Simulation summary

| formula | symmetry | functional | remark | ΔE_f [eV/atom] |
|---|---|---|---|---|
| SnMn2S4 | Cmmm | AM05 | doubtful: it includes the strain energy of another functional's geometry | -0.4 |